Relaxed structures from a DFT study of a free-standing (110) film of 6 cation layers cut from rutile (P42/mnm) TiO2; 2×1 cell, bare, doped with 1 Y for Ti and 1 interstitial H per 38 Å² cell

They can include metastable forms, forms that only their symmetry keeps from distorting, and reference structures, such as a clean host or a free molecule. Many lattices were held, and may come from another functional. Learned potentials proposed many of the starting structures, and made any amorphous part.

A film (1 H, 48 O, 23 Ti and 1 Y atoms), relaxed in r2SCAN+rVV10:
73
Lattice="5.9013 0 0 0 6.4826 0 0 0 33.6" pbc="T T F"
O 0.003 3.244 7.008
O 2.954 3.244 7.009
Ti 1.479 3.244 8.067
Ti 4.43 3.244 8.067
O 1.479 1.224 8.179
O 4.43 1.224 8.179
O 1.479 5.265 8.178
O 4.43 5.265 8.178
Ti 0.004 0.003 8.519
Ti 2.955 0.003 8.519
O 0.004 3.244 9.557
O 2.954 3.244 9.555
O 0.004 0.002 10.309
O 2.955 0.002 10.309
Ti 0.003 3.246 11.377
Ti 2.954 3.246 11.374
O 1.48 1.958 11.553
O 4.43 1.958 11.553
O 1.479 4.528 11.555
O 4.429 4.528 11.555
Ti 1.478 0.006 11.714
Ti 4.431 0.006 11.714
O 0.004 0.002 12.864
O 2.955 0.002 12.866
O 0.004 3.238 13.55
O 2.955 3.239 13.548
Ti 1.482 3.239 14.728
Ti 4.425 3.239 14.728
O 1.481 1.259 14.848
O 4.43 1.259 14.849
O 1.481 5.219 14.844
O 4.431 5.219 14.844
Ti 0.005 6.48 14.999
Ti 2.956 6.479 14.979
O 0.006 3.241 16.088
O 2.956 3.241 16.098
O 0.006 6.474 16.858
O 2.957 6.474 16.857
Ti 0.007 3.234 17.95
Ti 2.957 3.233 17.988
O 1.48 1.962 18.084
O 4.434 1.962 18.084
O 1.479 4.506 18.096
O 4.434 4.506 18.096
Ti 1.496 6.475 18.208
Ti 4.42 6.475 18.208
O 0.007 0 19.417
O 2.957 6.481 19.396
O 0.007 3.217 20.033
O 2.958 3.218 20.063
Ti 1.453 3.219 21.245
Ti 4.464 3.218 21.247
O 1.48 1.25 21.41
O 4.437 1.25 21.411
O 1.478 5.201 21.374
O 4.44 5.201 21.374
Ti 0.007 6.456 21.447
Ti 2.958 6.459 21.581
O 0.008 3.238 22.534
O 2.958 3.254 22.617
O 0.009 6.419 23.439
O 2.959 6.426 23.408
Ti 2.96 3.232 24.419
Y 0.009 3.226 24.673
O 1.68 1.886 24.841
O 4.24 1.887 24.841
Ti 1.443 6.475 24.813
Ti 4.478 6.475 24.812
O 1.682 4.534 24.948
O 4.238 4.535 24.946
O 0.009 6.477 25.946
O 2.96 0.005 26.142
H 2.96 5.635 26.592

A film (1 H, 48 O, 23 Ti and 1 Y atoms), relaxed in r2SCAN+rVV10:
73
Lattice="5.9013 0 0 0 6.4826 0 0 0 33" pbc="T T F"
O 2.946 3.181 6.999
O 5.897 3.181 6.999
Ti 1.47 3.18 8.058
Ti 4.421 3.18 8.058
O 1.471 1.16 8.176
O 4.422 1.16 8.176
O 1.472 5.2 8.178
O 4.422 5.2 8.178
Ti 2.947 6.422 8.52
Ti 5.898 6.422 8.521
O 2.948 3.179 9.548
O 5.899 3.179 9.548
O 2.948 6.425 10.309
O 5.899 6.425 10.309
Ti 2.948 3.182 11.364
Ti 5.898 3.182 11.364
O 1.473 4.466 11.549
O 4.424 4.466 11.549
O 1.474 1.899 11.555
O 4.424 1.899 11.555
Ti 1.474 6.423 11.719
Ti 4.424 6.423 11.719
O 2.949 6.421 12.866
O 5.9 6.421 12.866
O 5.9 3.195 13.55
O 2.95 3.194 13.55
Ti 1.473 3.195 14.719
Ti 4.423 3.195 14.719
O 1.475 1.214 14.841
O 4.425 1.214 14.841
O 1.475 5.169 14.861
O 4.427 5.169 14.861
Ti 2.949 6.437 15.01
Ti 5.9 6.438 15.009
O 0.001 3.18 16.094
O 2.951 3.182 16.098
O 0.001 6.457 16.866
O 2.951 6.456 16.865
Ti 0 3.205 17.95
Ti 2.951 3.208 17.955
O 1.479 1.937 18.133
O 4.426 1.937 18.133
O 1.475 4.47 18.076
O 4.428 4.47 18.076
Ti 1.475 6.446 18.239
Ti 4.428 6.447 18.239
O 0.001 6.413 19.417
O 2.952 6.406 19.413
O 0.001 3.285 20.066
O 2.952 3.298 20.092
Ti 1.468 3.282 21.237
Ti 4.437 3.281 21.237
O 1.488 1.278 21.306
O 4.415 1.278 21.306
O 1.479 5.203 21.506
O 4.425 5.203 21.506
Ti 0.002 0.094 21.587
Ti 2.953 6.479 21.576
O 0.001 3.128 22.554
O 2.952 3.112 22.718
H 2.952 2.174 23.015
O 0.001 0.289 23.408
O 2.952 0.306 23.394
Ti 0.002 3.281 24.356
O 1.247 4.692 24.568
O 4.657 4.691 24.568
Ti 1.433 0.158 24.885
Ti 4.47 0.158 24.885
O 1.404 2.13 25.029
O 4.5 2.129 25.029
Y 2.952 3.714 25.316
O 2.952 6.174 25.907
O 0.002 0.065 26.001

A film (1 H, 48 O, 23 Ti and 1 Y atoms), relaxed in r2SCAN+rVV10:
73
Lattice="5.9013 0 0 0 6.4826 0 0 0 34" pbc="T T F"
O 2.937 3.234 6.997
O 5.888 3.234 6.997
Ti 1.462 3.233 8.055
Ti 4.412 3.233 8.055
O 1.461 1.213 8.166
O 4.412 1.213 8.166
O 1.462 5.254 8.168
O 4.412 5.254 8.168
Ti 2.937 6.475 8.509
Ti 5.888 6.475 8.508
O 2.938 3.233 9.544
O 5.888 3.233 9.544
O 2.938 6.477 10.299
O 5.889 6.477 10.299
Ti 2.939 3.235 11.365
Ti 5.889 3.235 11.362
O 1.463 1.95 11.544
O 4.414 1.95 11.544
O 1.463 4.52 11.542
O 4.414 4.52 11.542
Ti 1.461 6.477 11.704
Ti 4.415 6.477 11.704
O 2.938 6.476 12.856
O 5.889 6.476 12.854
O 2.939 3.235 13.536
O 5.889 3.235 13.535
Ti 1.46 3.233 14.714
Ti 4.417 3.233 14.714
O 1.464 1.255 14.836
O 4.413 1.255 14.836
O 1.465 5.215 14.838
O 4.414 5.215 14.838
Ti 2.939 6.475 14.971
Ti 5.89 6.475 14.993
O 2.939 3.235 16.073
O 5.89 3.235 16.08
O 2.94 6.478 16.851
O 5.89 6.478 16.853
Ti 2.941 3.236 17.937
Ti 5.892 3.237 17.965
O 1.465 1.964 18.076
O 4.416 1.964 18.076
O 1.464 4.51 18.074
O 4.415 4.51 18.074
Ti 1.478 6.478 18.203
Ti 4.401 6.478 18.204
O 2.94 6.481 19.399
O 5.891 6.479 19.413
O 2.941 3.239 20.006
O 5.891 3.24 20.037
Ti 1.491 3.241 21.221
Ti 4.391 3.241 21.222
O 1.465 1.262 21.392
O 4.417 1.262 21.392
O 1.468 5.22 21.389
O 4.414 5.22 21.389
Ti 5.892 6.481 21.449
Ti 2.941 0.001 21.593
O 2.941 3.242 22.483
O 5.892 3.248 22.587
O 5.892 6.47 23.417
O 2.941 0.001 23.468
Ti 5.892 3.244 24.405
Y 2.941 3.229 24.604
Ti 1.359 6.478 24.813
Ti 4.524 6.479 24.813
O 1.276 1.926 24.852
O 4.606 1.926 24.852
O 1.286 4.548 24.875
O 4.595 4.548 24.875
O 5.892 6.481 26.002
O 2.941 0.021 26.053
H 2.94 6.383 27.003

A film (1 H, 48 O, 23 Ti and 1 Y atoms), relaxed in r2SCAN+rVV10:
73
Lattice="5.9013 0 0 0 6.4826 0 0 0 33.4" pbc="T T F"
O 2.95 3.244 6.987
O 5.9 3.244 6.987
Ti 1.474 3.242 8.045
Ti 4.425 3.242 8.045
O 1.475 1.223 8.147
O 4.425 1.222 8.147
O 1.475 5.262 8.153
O 4.425 5.262 8.153
Ti 2.95 0.002 8.486
Ti 5.9 0.001 8.489
O 0 3.241 9.535
O 2.95 3.241 9.537
O 0 0.006 10.276
O 2.95 0.006 10.275
Ti 0 3.248 11.353
Ti 2.95 3.248 11.357
O 1.475 1.964 11.537
O 4.426 1.964 11.537
O 1.474 4.529 11.532
O 4.426 4.529 11.532
Ti 1.478 0.008 11.681
Ti 4.422 0.008 11.681
O 0 0.006 12.825
O 2.95 0.004 12.82
O 0 3.253 13.555
O 2.951 3.253 13.558
Ti 1.472 3.254 14.727
Ti 4.432 3.254 14.728
O 1.471 1.279 14.804
O 4.43 1.279 14.805
O 1.469 5.227 14.808
O 4.433 5.227 14.808
Ti 0 0.013 14.921
Ti 2.951 0.012 14.968
O 0 3.25 16.131
O 2.95 3.256 16.121
O 0 0.02 16.792
O 2.95 0.011 16.779
Ti 0 3.259 18.01
Ti 2.951 3.266 17.967
O 1.484 1.998 18.14
O 4.418 1.998 18.14
O 1.475 4.511 18.135
O 4.425 4.511 18.135
Ti 1.434 0.027 18.162
Ti 4.468 0.027 18.161
O 2.951 0.011 19.259
O 0 6.479 19.319
O 0 3.207 20.233
O 2.951 3.311 20.305
Ti 1.444 3.171 21.435
Ti 4.458 3.171 21.435
Y 2.951 6.286 21.393
O 1.341 1.28 21.623
O 4.56 1.28 21.623
O 1.26 5.052 21.766
O 4.642 5.052 21.767
Ti 0 6.469 22.095
O 2.951 3.145 22.927
O 0 3.12 22.959
H 2.952 1.15 23.534
O 2.951 0.21 23.784
O 0.001 0.123 23.883
Ti 0.001 3.256 24.705
Ti 2.951 3.383 24.71
O 1.479 4.573 25.013
O 4.424 4.573 25.012
O 1.5 2.109 25.166
O 4.403 2.109 25.166
Ti 1.461 0.085 25.338
Ti 4.442 0.085 25.339
O 2.951 0.011 26.372
O 0.001 0.073 26.413

A film (1 H, 48 O, 23 Ti and 1 Y atoms), relaxed in r2SCAN+rVV10:
73
Lattice="5.9013 0 0 0 6.4826 0 0 0 33.4" pbc="T T F"
O 0.015 3.184 7.016
O 2.966 3.184 7.016
Ti 1.491 3.183 8.074
Ti 4.441 3.183 8.074
O 1.491 1.162 8.181
O 4.442 1.162 8.181
O 1.491 5.203 8.184
O 4.442 5.203 8.184
Ti 0.016 6.424 8.522
Ti 2.966 6.424 8.524
O 0.015 3.182 9.564
O 2.966 3.182 9.565
O 0.015 6.428 10.312
O 2.966 6.427 10.312
Ti 0.016 3.185 11.383
Ti 2.966 3.185 11.385
O 1.491 1.901 11.565
O 4.442 1.901 11.565
O 1.49 4.47 11.56
O 4.441 4.47 11.56
Ti 1.487 6.427 11.717
Ti 4.445 6.427 11.717
O 0.015 6.425 12.863
O 2.966 6.425 12.866
O 0.015 3.193 13.566
O 2.966 3.194 13.568
Ti 1.488 3.195 14.745
Ti 4.445 3.194 14.746
O 1.492 1.213 14.841
O 4.439 1.213 14.841
O 1.493 5.171 14.853
O 4.439 5.171 14.853
Ti 0.017 6.436 15.008
Ti 2.967 6.437 14.963
O 0.014 3.187 16.119
O 2.965 3.185 16.12
O 2.965 6.448 16.844
O 0.014 6.448 16.85
Ti 0.015 3.206 18.006
Ti 2.965 3.204 17.984
O 1.49 1.931 18.133
O 4.44 1.931 18.133
O 1.493 4.467 18.098
O 4.435 4.467 18.098
Ti 1.519 6.446 18.201
Ti 4.41 6.446 18.201
O 0.014 6.407 19.394
O 2.964 6.425 19.365
O 2.964 3.247 20.143
O 0.013 3.252 20.096
Ti 1.472 3.181 21.29
Ti 4.455 3.182 21.29
O 1.334 1.329 21.38
O 4.594 1.329 21.38
Ti 0.013 6.393 21.351
O 1.33 5.094 21.513
O 4.597 5.094 21.511
Y 2.964 6.463 21.844
O 2.963 3.189 22.745
O 0.012 3.164 22.809
H 0.011 1.2 23.365
O 0.011 0.238 23.515
O 2.962 0.291 23.92
Ti 2.962 3.267 24.554
Ti 0.011 3.459 24.581
O 1.514 4.627 24.843
O 4.409 4.627 24.843
O 1.457 2.188 25.055
O 4.467 2.188 25.056
Ti 1.552 0.131 25.24
Ti 4.37 0.132 25.241
O 0.011 0.081 26.207
O 2.961 0.076 26.384

A film (1 H, 48 O, 23 Ti and 1 Y atoms), relaxed in r2SCAN+rVV10:
73
Lattice="5.9013 0 0 0 6.4826 0 0 0 33.2" pbc="T T F"
O 0.001 3.147 6.983
O 2.952 3.148 6.976
Ti 1.478 3.137 8.035
Ti 4.426 3.137 8.035
O 1.479 1.118 8.116
O 4.426 1.118 8.116
O 1.481 5.151 8.159
O 4.424 5.151 8.159
Ti 0.002 6.383 8.477
Ti 2.953 6.385 8.472
O 0.002 3.117 9.549
O 2.953 3.108 9.521
O 0.002 6.416 10.251
O 2.953 6.426 10.26
Ti 2.953 3.097 11.327
Ti 0.002 3.174 11.361
O 1.479 4.429 11.508
O 4.427 4.43 11.508
O 1.48 1.881 11.592
O 4.427 1.881 11.592
Ti 1.491 6.383 11.679
Ti 4.416 6.383 11.68
O 2.953 6.329 12.812
O 0.003 6.378 12.78
H 2.955 4.396 13.453
O 2.954 3.423 13.557
O 0.004 3.275 13.728
O 1.682 1.397 14.902
O 4.226 1.397 14.902
Ti 1.425 3.246 14.972
Ti 4.482 3.246 14.973
O 1.66 5.157 15.021
O 4.249 5.158 15.02
Y 0.004 0.05 15.056
Ti 2.954 0.017 15.325
O 0.004 3.239 16.284
O 2.955 3.242 16.329
O 2.956 0.071 17.135
O 0.004 0.062 17.249
Ti 2.956 3.28 18.152
Ti 0.005 3.285 18.305
O 1.476 4.543 18.342
O 4.437 4.543 18.342
O 1.474 2.033 18.376
O 4.44 2.033 18.377
Ti 1.453 0.044 18.527
Ti 4.47 0.044 18.518
O 0.006 0.038 19.739
O 2.956 0.041 19.697
O 0.006 3.302 20.337
O 2.956 3.3 20.357
Ti 1.494 3.29 21.512
Ti 4.42 3.29 21.511
O 1.478 1.342 21.678
O 4.434 1.342 21.678
O 1.48 5.246 21.688
O 4.434 5.246 21.688
Ti 2.957 0.049 21.842
Ti 0.006 0.049 21.869
O 0.006 3.292 22.909
O 2.957 3.292 22.91
O 0.006 0.057 23.686
O 2.957 0.057 23.672
Ti 0.006 3.295 24.698
Ti 2.957 3.295 24.706
O 1.482 2.076 25.047
O 4.431 2.076 25.047
O 1.482 4.515 25.043
O 4.431 4.515 25.043
Ti 1.482 0.054 25.164
Ti 4.43 0.054 25.164
O 0.006 0.053 26.223
O 2.956 0.053 26.224

A film (1 H, 48 O, 23 Ti and 1 Y atoms), relaxed in r2SCAN+rVV10:
73
Lattice="5.9013 0 0 0 6.4826 0 0 0 33.4" pbc="T T F"
O 2.944 3.308 7.019
O 5.895 3.308 7.018
Ti 1.469 3.313 8.076
Ti 4.42 3.313 8.076
O 1.468 1.296 8.233
O 4.42 1.296 8.233
O 1.469 5.332 8.213
O 4.419 5.332 8.213
Ti 2.944 0.07 8.577
Ti 5.895 0.068 8.576
O 2.944 3.32 9.57
O 5.895 3.326 9.564
O 2.945 0.054 10.363
O 5.895 0.051 10.362
Ti 2.944 3.297 11.377
Ti 5.895 3.302 11.368
O 1.466 2.024 11.565
O 4.423 2.024 11.565
O 1.472 4.584 11.608
O 4.416 4.584 11.608
Ti 1.468 0.058 11.788
Ti 4.422 0.058 11.788
O 2.945 0.095 12.93
O 5.895 0.086 12.928
O 2.944 3.226 13.587
O 5.895 3.26 13.554
Ti 1.451 3.265 14.711
Ti 4.438 3.265 14.71
O 1.485 5.247 14.862
O 4.404 5.247 14.862
O 1.479 1.317 15.006
O 4.41 1.317 15.006
Ti 2.945 0.079 15.135
Ti 5.895 6.443 15.167
O 5.895 3.314 16.068
O 2.945 3.418 16.183
H 2.945 4.365 16.436
O 2.945 6.315 16.971
O 5.896 6.298 16.951
Ti 5.896 3.18 17.887
O 1.24 1.762 18.149
O 4.651 1.762 18.149
O 1.354 4.441 18.329
O 4.537 4.441 18.329
Ti 1.438 6.349 18.455
Ti 4.454 6.35 18.455
Y 2.945 2.933 18.55
O 2.946 0.067 19.585
O 5.896 6.392 19.661
O 5.897 3.224 20.608
O 2.946 3.251 20.68
Ti 1.432 3.27 21.745
Ti 4.46 3.269 21.745
O 1.471 1.274 21.806
O 4.42 1.274 21.806
O 1.479 5.217 21.817
O 4.413 5.217 21.817
Ti 2.947 0.023 22.021
Ti 5.897 0.016 21.984
O 2.946 3.238 23.173
O 5.897 3.25 23.153
O 2.947 0.019 23.827
O 5.897 0.01 23.811
Ti 2.947 3.247 24.937
Ti 5.897 3.253 24.95
Ti 1.468 0.01 25.325
Ti 4.426 0.01 25.325
O 1.463 2.027 25.271
O 4.43 2.028 25.271
O 1.466 4.477 25.262
O 4.427 4.477 25.262
O 2.947 0.008 26.377
O 5.898 0.008 26.382

A film (1 H, 48 O, 23 Ti and 1 Y atoms), relaxed in r2SCAN+rVV10:
73
Lattice="5.9013 0 0 0 6.4826 0 0 0 33.2" pbc="T T F"
O 2.943 3.137 6.982
O 5.894 3.138 6.982
Ti 1.468 3.133 8.042
Ti 4.418 3.133 8.042
O 1.465 1.11 8.138
O 4.42 1.11 8.138
O 1.464 5.154 8.155
O 4.422 5.154 8.155
Ti 2.943 6.376 8.495
Ti 5.894 6.377 8.475
O 2.943 3.126 9.532
O 5.894 3.121 9.524
O 2.944 6.391 10.279
O 5.894 6.393 10.279
Ti 5.894 3.141 11.346
Ti 2.944 3.144 11.363
O 1.472 1.851 11.539
O 4.415 1.851 11.538
O 1.466 4.43 11.499
O 4.421 4.43 11.499
Ti 1.442 6.382 11.672
Ti 4.447 6.382 11.673
O 2.944 6.346 12.848
O 5.895 6.366 12.827
O 2.945 3.204 13.516
O 5.895 3.181 13.47
Ti 1.437 3.12 14.696
Ti 4.45 3.12 14.699
O 1.478 1.171 14.8
O 4.412 1.171 14.801
Ti 2.944 6.275 14.798
O 1.46 5.154 14.919
O 4.431 5.154 14.92
Ti 5.894 6.48 15.165
O 5.896 3.133 15.95
O 2.945 3.116 16.1
H 2.945 1.172 16.706
O 2.945 0.206 16.85
O 5.896 0.087 16.977
Ti 2.945 3.349 17.953
Y 5.896 3.343 18.139
O 1.658 4.708 18.131
O 4.231 4.708 18.131
O 1.648 1.971 18.27
O 4.243 1.971 18.269
Ti 1.477 0.094 18.454
Ti 4.414 0.093 18.454
O 2.945 0.051 19.608
O 5.896 0.054 19.584
O 2.946 3.375 20.354
O 5.896 3.369 20.398
Ti 1.49 3.347 21.501
Ti 4.402 3.347 21.501
O 1.467 1.384 21.63
O 4.423 1.384 21.63
O 1.466 5.315 21.667
O 4.425 5.315 21.666
Ti 2.946 0.105 21.84
Ti 5.896 0.106 21.865
O 2.946 3.34 22.918
O 5.896 3.339 22.933
O 2.946 0.123 23.657
O 5.897 0.125 23.668
Ti 2.946 3.354 24.711
Ti 5.897 3.354 24.707
O 1.475 4.58 25.042
O 4.417 4.58 25.042
O 1.475 2.133 25.06
O 4.417 2.133 25.06
Ti 1.473 0.115 25.161
Ti 4.42 0.115 25.161
O 2.946 0.11 26.218
O 5.897 0.11 26.215
